Computed values

- Cl-terminated (-111) surface of monoclinic HfO2 with 9.2 Cl atoms per nm², reaction Hf(OCH3)* + 3 Cl* → Hf vacancy + HfCl3(OCH3)(g) at a top Hf atom (originally bonded to 4 O and 3 Cl), 1.31 nm² cell: rev-vdW-DF2//r2SCAN+rVV10 (remark: not checked against measurements; includes the strain of a crowded layer; may include a rearrangement of the surface) desorption energy of the etch product 1.33 eV
- amorphous mixed oxide of indium, gallium and zinc in the atomic proportions 1:1:2, O atom (neighbours Zn at 1.98 Å (which has 3 O), In at 2.08 Å (6 O), In at 2.16 Å (6 O); 3.37 Å from the defect) at an O vacancy (charge 0; the missing O was bonded to 1 In and 2 Zn; nearest metals In at 1.8 Å, Zn at 1.8 Å, Zn at 2.2 Å, Zn at 2.8 Å and In at 3.4 Å), 1 eV broadening, energy scale calibrated to ZnO's measured peak: r2SCAN with a full core hole (remark: not checked against measurements; a learned potential made the glass) peak cross-section of the O K-edge absorption (1st of 3 peaks) 0.84 Mb, peak cross-section of the O K-edge absorption (2nd of 3 peaks) 0.77 Mb, peak cross-section of the O K-edge absorption (3rd of 3 peaks) 0.59 Mb